Simulation summary

TiCl4 adsorbed on GaN(0001), with three Cl for every four top Ga atoms, coverage 0.95 per nm², intact
functional: rev-vdW-DF2//r2SCAN+rVV10
remark: not checked against measurements; the slab has an unscreened polarization field
adsorption energy (negative if bound): -0.32 eV

H-passivated Al0.25Ga0.75N(0001), except at the reaction site, reaction NH3(g) + CH3* → NH2* + CH4(g) (exchange with a surface group; the molecule's H atom bonds to the surface group's C atom, and the rest of the molecule stays on the surface) at a surface Ga atom, H on three top atoms in four, a neighbouring Ga bears H, 1.04 nm² cell
functional: HSE06-D3(BJ)//r2SCAN+rVV10
remark: not checked against measurements; one random arrangement of the alloy
activation barrier (from the adsorbed state): 1.63 eV
transition-state energy (relative to the separated reactants): -0.44 eV
reverse barrier (from the adsorbed products): 0.21 eV

low-density amorphous InGaZnO4 (4.75 g/cm³), O atom (bonded to 2 In and 1 Ga; 3.19 Å from the defect) at interstitial H (charge -1; as H on metal; nearest metals In at 1.7 Å, In at 3.0 Å, Ga at 3.2 Å, In at 3.3 Å and Zn at 3.6 Å)
functional: HSE06 on r2SCAN geometries
remark: such values missed their lab check; a learned potential made the glass; usually not the lowest form at this charge
quadrupole coupling C_Q of ¹⁷O: 6.45 MHz

AsHBr + H⁺ + 2e⁻ channel in the electron ionization of gas-phase AsH2Br
functional: ωB97M-V//ωB97X-D3(BJ)
remark: not checked against measurements
thermochemical threshold energy at 0 K: 16.36 eV

SiO2(101) (α-cristobalite, single SiOH: 4.9 nm⁻²), Y atom (bonded to 15 C, and to O of the surface) of intact adsorbed Y(MeCp)3, coverage 0.61 per nm²
functional: r2SCAN on r2SCAN+rVV10 geometries
Bader charge of Y (ground state): 1.98 e
Bader charge of Y (with the core hole, counting its charge): 2.04 e
adsorbate's gain of Bader electrons with the core hole (which overstates the charge transfer): 0.09

the reaction P2* → 2 P* on Si-terminated C54-TiSi2(111)
functional: optB88-vdW//rev-vdW-DF2
remark: the same calculation in rev-vdW-DF2 missed its lab check
activation barrier from the adsorbed reactant: 0.29 eV

monoclinic HfO2, point defect B(Hf), charge +1, spin 1, about C1 symmetry, nucleus: O with 3 Hf at 2.08 to 2.18 Å and 1 O at 2.19 Å, 4.69 Å from the atom with the most spin
functional: HSE06
remark: a lower, rearranged state exists
isotropic ¹⁷O hyperfine coupling a: -28.4 MHz
axial ¹⁷O hyperfine coupling b (A∥ = a + 2b): -25.3 MHz
quadrupole coupling eQVzz/h of ¹⁷O: -5.52 MHz
field-gradient asymmetry η: 0.42
net spin on the atom (in its Voronoi cell): 0.310 electrons
net s spin on the atom (in its PAW sphere): 0.009 electrons

AlN(0001), with three F for every four top Al atoms
functional: r2SCAN+rVV10
remark: the slab has an unscreened polarization field; this level lies at the slab's back; a thin slab's edges, which may be those of its other face
conduction band minimum relative to the vacuum level: -4.87 eV

interstitial H in amorphous In-Zn oxide (In:Zn = 1:5), 150-atom sample no. 5
functional: r²SCAN
remark: a learned potential made the glass; not checked against measurements; the RPA puts such levels lower in energy; the trap may ionise in a larger cell
transition level below conduction band (+1/-1, between each charge's most stable site): -0.91 eV

an isolated pair of neutral Xe and W atoms, lowest electronic state found, spin-unrestricted
functional: scalar-relativistic r2SCAN
expectation value of S² (2.6 Å apart): 12.01
expectation value of S² (2.8 Å apart): 12.01
expectation value of S² (3 Å apart): 12.01
expectation value of S² (3.25 Å apart): 12.01

gas-phase ion-pair formation e⁻ + Si(tBu)Cl3 → Si(tBu)Cl2⁺ + Cl⁻ + e⁻
functional: ωB97M-V//ωB97X-D3(BJ)
remark: not checked against measurements
thermochemical threshold energy at 0 K: 8.20 eV

Ru (P63/mmc), free-standing 0.94 nm diameter [10-10] nanowire, 24 atoms per repeat
functional: PBEsol on rescaled r2SCAN geometries
remark: this method missed its lab check on elements' work functions
work function: 4.46 eV

Ag at the Rh Σ11 (113) symmetric tilt GB with [1-10] tilt axis (fcc), one solute atom per 0.84 nm²
functional: r²SCAN
remark: this method missed its lab check
segregation energy from a substitutional site in bulk Rh (negative if bound) (most stable site): -0.37 eV

short-circuited SrRuO3/BaTiO3/SrRuO3 (001) capacitor with a tetragonal P4mm film and SrO-terminated electrodes, 17 cation planes thick, ending in TiO2, cubic perovskite SrRuO3 strained to fit the film, abrupt single-domain model, with Zr in place of all the outermost cations at its top interface, at the top electrode
functional: LDA on r2SCAN+rVV10 geometries
remark: the same calculation in r2SCAN+rVV10 missed its lab check; a band edge is near the Fermi level in r2SCAN+rVV10, so carriers may spill into the film; includes any change in the interface's bonding
change in the electron barrier on polarization switching (pointing away from the electrode minus toward it): 0.26 eV

parallel BN bilayer along the Ab Bc → Ab Ca sliding path, under a vertical pressure of 1 GPa, sites lettered from the bottom, anions in capitals
functional: optB86b-vdW
remark: the same calculation in r2SCAN+rVV10 missed its lab check; sensitive to the choice of valence shells
width of a shear domain wall (Frenkel-Kontorova model): 5.95 nm

amorphous In-Ga oxide (In:Ga = 1:1), In atom (bonded to 5 O at 2.06 to 2.29 Å), defect-free, quenched sample 4
functional: r²SCAN
remark: such values missed their lab check, which had only other elements; a learned potential made the glass
quadrupole coupling C_Q of ¹¹⁵In: -245 MHz
field-gradient asymmetry η: 0.55

amorphous In-Ga-Zn-O (In:Ga:Zn = 2:1:2), Zn atom (with a share of the trapped electrons; neighbours O at 1.94, 1.99 and 2.17 Å; nearest metal In at 2.54 Å; 3.84 Å from the defect) at interstitial H (charge -1; as a hydroxyl; nearest metals Zn at 2.4 Å, In at 2.5 Å, Zn at 2.7 Å, Zn at 2.7 Å and In at 2.9 Å)
functional: r2SCAN ΔSCF
remark: not checked against measurements; a learned potential made the glass; metals trap two of the electrons, and in HSE06 such forms are almost never as stable as charge +1; includes a lasting rearrangement of the glass; without the cell's charged background, about 0.2 eV higher per unit of positive charge
core-level Zn 2p binding-energy shift (relative to its element's mean in the defect-free film): -0.08 eV

otherwise H-covered Si(110), reaction SiH2Cl2(g) → SiH2Cl* + Cl* (dissociative adsorption) at two bonded surface atoms (bare Ge and bare Ge), 1.25 nm² cell
functional: RPBE//r2SCAN+rVV10
remark: r2SCAN+rVV10 missed its lab check on barriers
activation barrier (from the adsorbed state): 0.54 eV
transition-state energy (relative to the separated reactants): 0.76 eV
reverse barrier: 1.35 eV
overall barrier (largest rise from any state to a later one): 0.76 eV

c-Si, Sb(Si)–V(Si) complex, net spin 0 μB at charge +1 and 1 μB at charge 0
functional: HSE06
remark: the spin is unsure; such barriers missed their lab check, and real ones can be far lower
classical capture barrier from the configuration-coordinate curves (hole capture at charge 0): 0.03 eV
Marcus capture barrier (hole capture at charge 0): 0.01 eV

Hf_Ga + H near the interface of amorphous Al2O3 on amorphous InGa3Zn2O8, 2.2 Å into the amorphous InGa3Zn2O8 from interface 1
functional: r²SCAN
remark: one site in one model; shallow levels aren't counted
stable charge across the gap of amorphous InGa3Zn2O8: 2 e

isolated neutral Rb–Ba atom pair, lowest electronic state found
functional: scalar-relativistic r2SCAN
highest occupied orbital energy (0.8 Å apart): -2.68 eV
highest occupied orbital energy (0.9 Å apart): -2.58 eV
highest occupied orbital energy (1 Å apart): -2.57 eV
highest occupied orbital energy (1.1 Å apart): -2.69 eV
highest occupied orbital energy (1.2 Å apart): -2.49 eV
highest occupied orbital energy (1.3 Å apart): -2.59 eV

anatase TiO2 (I4_1/amd), point defect Li(i), in the growth that favours it most, with chemical potentials relative to the elements of -1.76 eV for Li
functional: r2SCAN with HSE06 band edges + a hydrogenic model with r2SCAN's band mass
remark: a lower state may be missing; not checked against measurements
formation energy with Fermi level at valence band top (charge 0): 0.14 eV

acetylacetone (enol) adsorbed on hydroxylated α-Al2O3(0001), with 15.3 bridging OH per nm², coverage 0.73 per nm², intact
functional: r2SCAN+rVV10
deformation energy of the surface: 0.05 eV
deformation energy of the adsorbate: 0.01 eV
interaction energy of the deformed adsorbate and surface: -0.90 eV
nonlocal dispersion term of the adsorption energy: -0.40 eV

free pair of neutral chlorine atoms, lowest electronic state found, relative to the separate atoms
functional: scalar-relativistic LDA
remark: not checked against measurements
interaction energy (0.45 Å apart): 931.9 eV
interaction energy (0.5 Å apart): 697.6 eV
interaction energy (0.6 Å apart): 421.9 eV
interaction energy (0.7 Å apart): 275.3 eV
interaction energy (0.8 Å apart): 184.9 eV
interaction energy (0.9 Å apart): 120.1 eV